DFT results

* O-deficient orthorhombic Pca2_1 Hf0.25Zr0.75O2 with uncompensated vacancies on 6.25% of the O sites, stress-free, Zr24Hf8O60 SQS supercell, one configuration: r2SCAN+rVV10 volume per cation site 33.47 Å³, mean polar displacement of the anions from their fluorite sites 0.308 Å
* Ti-alloyed polar Pca2₁ Hf0.5Zr0.5O2 with Ti on 6.25% of cation sites, (111) film, +3% biaxial strain, Hf15Zr15Ti2O64 SQS cell, homogeneous polarization switching with polar and spacer layers interchanged: r2SCAN+rVV10 (remark: another path to the same state is lower) volume per cation site (at the transition state) 35.61 Å³, calculated band gap (at the transition state) 3.79 eV
* layered hexagonal (held flat) GaN with Y on 16.7% of the cation sites, clamped to the wurtzite phase's (0001) plane at 0% biaxial strain, one quasi-random Ga40Y8N48 cell: r2SCAN+rVV10 volume per cation site 23.99 Å³, c/a ratio 1.564, mean in-plane stress (positive if tensile) -15.0 GPa
* zinc blende GaN doped with 25% Dy on the cation sites, stress-free, Ga36Dy12N48 SQS supercell, one configuration: r2SCAN+rVV10 volume per cation site 25.55 Å³
* wurtzite GaN containing 4.17 at.% boron relative to total cations, (0001) film, ε_xx = ε_yy = 0%, single SQS cell (Ga46B2N48): r2SCAN+rVV10 volume per cation site 22.07 Å³, c/a ratio 1.629, mean internal parameter u 0.3766, mean in-plane stress (positive if tensile) -0.1 GPa
* (Zn, Zr)-codoped w-GaN with Zn on 25% and Zr on 25% of cation sites, stress-free, Ga24Zn12Zr12N48 SQS supercell, one configuration: r2SCAN+rVV10 volume per cation site 24.78 Å³, c/a ratio 1.566, mean internal parameter u 0.3884
* wurtzite GaN containing 41.7 at.% yttrium relative to total cations, stress-free, Ga28Y20N48 SQS supercell, one configuration: r2SCAN+rVV10 volume per cation site 27.57 Å³, c/a ratio 1.538, mean internal parameter u 0.3935
* wurtzite Al0.75Sc0.25N containing 8.33 at.% boron relative to total cations, (0001) film, in-plane biaxial strain -1%, a single quasi-random Al32Sc12B4N48 configuration, best (lowest) unconstrained path found for reversing P in 48 f.u.: r2SCAN+rVV10 volume per cation site (at the transition state) 21.93 Å³, c/a ratio (at the transition state) 1.584, calculated band gap (at the transition state) 3.06 eV
* wurtzite ZnO containing 50 at.% magnesium relative to total cations, (0001) film, in-plane biaxial strain 0%, a single quasi-random Zn24Mg24O48 configuration, best (lowest) unconstrained path found for reversing P in 48 f.u.: r2SCAN+rVV10 volume per cation site (at the transition state) 23.78 Å³, c/a ratio (at the transition state) 1.604, calculated band gap (at the transition state) 2.43 eV
* Pca2₁ HfO2 with 6.25% Al on cation sites, compensated by vacancies on 1.56% of O sites, (001) film, ε_xx = ε_yy = -1%, single SQS cell (Hf30Al2O63): r2SCAN+rVV10 volume per cation site 32.38 Å³, mean polar displacement of the anions from their fluorite sites 0.253 Å, mean in-plane stress (positive if tensile) -4.5 GPa
* tetragonal (P42/nmc) HfO2 with Mg on 3.12% of the cation sites and compensating vacancies on 1.56% of the O sites, clamped to the polar phase's (111) plane at 0% biaxial strain, in its own lowest orientation, one quasi-random Hf31MgO63 cell: r2SCAN+rVV10 (remark: the tetragonal cell is distorted, and is tetragonal only on average) volume per cation site 33.06 Å³, mean in-plane stress (positive if tensile) 0.2 GPa
* monoclinic P21/c ZrO2 with 6.25% cation-site La doping and 1.56% of O sites vacant for charge compensation, film constrained in plane to the (001) net of the polar phase, biaxially strained by -1%, own lowest-energy orientation, alloy modeled by one Zr30La2O63 SQS: r2SCAN+rVV10 volume per cation site 34.89 Å³, mean in-plane stress (positive if tensile) -4.7 GPa
* (Zn, Zr) co-doped layered hexagonal AlN with 25% Zn and 25% Zr on the cation sites, layers held flat, stress-free, Al24Zn12Zr12N48 SQS supercell, one configuration: r2SCAN+rVV10 volume per cation site 22.82 Å³, c/a ratio 1.282
* Y-substituted wurtzite AlN (8.33% of all cation sites) with substitution limited to every second c-plane cation layer, Al44Y4N48 supercell, zero stress: r2SCAN+rVV10 volume per cation site 21.80 Å³, c/a ratio 1.589, mean internal parameter u 0.3839
* Pca2₁ Hf0.5Zr0.5O2 with 12.5% Yb on cation sites, compensated by vacancies on 3.12% of O sites, stress-free, single Hf14Zr14Yb4O62 special quasirandom structure, lowest-barrier path found without constraints for polarization reversal in 32 formula units: r2SCAN+rVV10 (remark: 4f levels left out) volume per cation site (at the transition state) 34.13 Å³, calculated band gap (at the transition state) 4.12 eV
* polar orthorhombic (Pca21) HfO2 with Eu on 6.25% of the cation sites and compensating vacancies on 1.56% of the O sites, stress-free, one quasi-random Hf30Eu2O63 cell: r2SCAN+rVV10 volume per cation site 33.59 Å³, mean polar displacement of the anions from their fluorite sites 0.275 Å
* antipolar orthorhombic (Pbca) Hf0.5Zr0.5O2 with Mo on 12.5% of the cation sites and compensating vacancies on 6.25% of the cation sites, stress-free, one quasi-random Zr14Hf12Mo4O64 cell: r2SCAN+rVV10 volume per cation site 32.89 Å³
* Ge-alloyed polar Pca2₁ Hf0.5Zr0.5O2 with Ge on 6.25% of cation sites, (111) film, ε_xx = ε_yy = -2%, single SQS cell (Hf15Zr15Ge2O64): r2SCAN+rVV10 volume per cation site 32.69 Å³, mean polar displacement of the anions from their fluorite sites 0.253 Å, mean in-plane stress (positive if tensile) -8.3 GPa
* wurtzite Ga0.75Sc0.25N containing 4.17 at.% yttrium relative to total cations, stress-free, Ga34Sc12Y2N48 SQS supercell, one configuration: r2SCAN+rVV10 volume per cation site 24.47 Å³, c/a ratio 1.578, mean internal parameter u 0.3857
* wurtzite GaN with Y on 50% of the cation sites, stress-free, one quasi-random Ga24Y24N48 cell: r2SCAN+rVV10 volume per cation site 28.66 Å³, c/a ratio 1.456, mean internal parameter u 0.4097
* zb-AlN:Zn,Ti with Zn on 25% and Ti on 25% of cation sites, stress-free, Al24Zn12Ti12N48 SQS supercell, one configuration: r2SCAN+rVV10 volume per cation site 22.34 Å³
* Pca2₁ Hf0.5Zr0.5O2 with 6.25% Y on cation sites, compensated by vacancies on 1.56% of O sites, (111) film, 0% biaxial strain, Hf15Zr15Y2O63 SQS cell, homogeneous polarization switching with polar and spacer layers interchanged: r2SCAN+rVV10 volume per cation site (at the transition state) 33.78 Å³, calculated band gap (at the transition state) 4.10 eV
* (Ta, N)-codoped Hf0.5Zr0.5O2 in the antipolar Pbca structure (3.12% cation and 1.56% anion substitution, respectively), stress-free, Zr16Hf15TaO63N SQS supercell, one configuration: r2SCAN+rVV10 volume per cation site 33.21 Å³
* tetragonal (P42/nmc) ZrO2 with Lu on 12.5% of the cation sites and compensating vacancies on 3.12% of the O sites, stress-free, one quasi-random Zr28Lu4O62 cell: r2SCAN+rVV10 volume per cation site 33.60 Å³
* Pca2₁ Hf0.5Zr0.5O2 with 6.25% La on cation sites, compensated by vacancies on 1.56% of O sites, (001)-oriented film at +2% epitaxial strain, biaxial, one Hf15Zr15La2O63 special quasirandom structure, uniform switching through the Pbcm phase, oxygen ions passing through the cation planes: r2SCAN+rVV10 volume per cation site (at the transition state) 34.15 Å³, calculated band gap (at the transition state) 3.73 eV
* wurtzite ZnO containing 50 at.% cadmium relative to total cations, stress-free, single Zn24Cd24O48 special quasirandom structure, lowest-barrier path found without constraints for polarization reversal in 48 formula units: r2SCAN+rVV10 volume per cation site (at the transition state) 27.66 Å³, c/a ratio (at the transition state) 1.528, calculated band gap (at the transition state) 0.50 eV
* tetragonal (P42/nmc) Hf0.5Zr0.5O2 with Sr on 3.12% of the cation sites and compensating vacancies on 1.56% of the O sites, clamped to the polar phase's (001) plane at -3% biaxial strain, in its own lowest orientation, one quasi-random Zr16Hf15SrO63 cell: r2SCAN+rVV10 volume per cation site 32.75 Å³, mean in-plane stress (positive if tensile) -9.8 GPa
* wurtzite GaN with Sr on 25% of the cation sites and Hf on 25% of the cation sites, stress-free, one quasi-random Ga24Sr12Hf12N48 cell: r2SCAN+rVV10 volume per cation site 28.45 Å³, c/a ratio 1.546, mean internal parameter u 0.3923
* Pca21-phase ZrO2 doped with 6.25% Gd and 3.12% Ti (cation-site basis) and containing 1.56% compensating O vacancies (O-site basis), stress-free cell, one SQS of composition Zr29Gd2TiO63, uniform +P to -P reversal, polar ↔ spacer layers: r2SCAN+rVV10 (remark: 4f levels left out) volume per cation site (at the transition state) 34.18 Å³, calculated band gap (at the transition state) 3.18 eV
* Pca2₁ HfO2, +1% biaxially strained (011) film, homogeneous polarization reversal by polar/spacer layer interchange: r2SCAN+rVV10 volume per cation site (at the transition state) 33.62 Å³, calculated band gap (at the transition state) 5.25 eV
* (Ca, Ti)-codoped w-GaN with Ca on 12.5% and Ti on 12.5% of cation sites, fully relaxed, one Ga36Ca6Ti6N48 SQS, uniform switching through the layered hexagonal (P6_3/mmc) structure: r2SCAN+rVV10 volume per cation site (at the transition state) 23.33 Å³, c/a ratio (at the transition state) 1.355, calculated band gap (at the transition state) 1.68 eV
* Pca2₁ HfO2 with 3.12% Ca on cation sites, compensated by vacancies on 1.56% of O sites, (001)-oriented film at +2% epitaxial strain, biaxial, one Hf31CaO63 special quasirandom structure, uniform switching through the Pbcm phase, oxygen ions passing through the cation planes: r2SCAN+rVV10 volume per cation site (at the transition state) 33.11 Å³, calculated band gap (at the transition state) 3.51 eV